Computed values

When Cu at the coincidence-site interface joining Rh(111) to TiN(001) (preferred site, area per solute 1.00 nm², surface cell ratio 16:11, relative rotation 4.3°, residual TiN strain 2.4% / -0.8%) is calculated with r²SCAN (remark: an idealized interface, with no sites tried inside the TiN), the shortest Cu–Rh interatomic distance involving the solute is 2.61 Å, the Q_Bader(Cu solute) is 0.24 e, the Hirshfeld magnetic moment on the Cu solute atom is 0.00 μ_B and the site volume of the Cu solute from Voronoi tessellation is 13.4 Å^3.